Compound	Symmetry	Case	observed	Functional	Result
ScGe2TaS6	Fm-3m, no. 225	-	-	PBEsol	DOS within ~0.2 eV of EF 0.336 states/eV per atom
RhCd	P63/mmc, no. 194	-	-	PBE	DOS within ~0.2 eV of EF 0.787 states/eV per atom; mean Fermi velocity ⟨vF⟩ 4.841 10⁵ m/s
KWN2F	P4/mmm, no. 123	lattice parameters set to RbWN2F values	-	PBEsol	DOS within ~0.2 eV of EF 0.320 states/eV per atom
Ni3Cu3Sn2	Pmm2, no. 25	biaxially strained by +2.4% in the (001) plane	-	PBE	DOS within ~0.2 eV of EF 0.503 states/eV per atom
PdCo3	R-3m, no. 166	-	-	PBE	DOS within ~0.2 eV of EF 1.170 states/eV per atom; mean Fermi velocity ⟨vF⟩ 2.848 10⁵ m/s; spin polarization near EF -71.96 %; maximum local spin moment 1.773 Bohr magnetons
B2 YZn	-	-	melting point 1378 K	PBEsol	DOS within ~0.2 eV of EF 1.147 states/eV per atom; mean Fermi velocity ⟨vF⟩ 2.932 10⁵ m/s; melting point 1295 K
Mg2AsBr	R-3m, no. 166	under an applied pressure of 10 GPa	-	LDA	DOS within ~0.2 eV of EF 0.254 states/eV per atom; mean Fermi velocity ⟨vF⟩ 4.227 10⁵ m/s
ordered TiSi0.75Ge0.25	Cmmm, no. 65	+2.4% shear deformation between [010] and [001]	-	r²SCAN	DOS within ~0.2 eV of EF 0.492 states/eV per atom